formula, case, functional, remark, isotropic C-13 hyperfine coupling of the atom with the most spin (charge state -1) [MHz]
interstitial O near the interface of SiO2 on 4H-SiC(1-100), "0.1 Å into the amorphous SiO2 from interface 2, bonded to 1 C + 2 Si at charge +2, bonded to 2 Si at charge -2", HSE, one site in one model; its rebonding leaves an atom further out short of a bond; its depth differs with its charge; this method missed its lab check, 62.4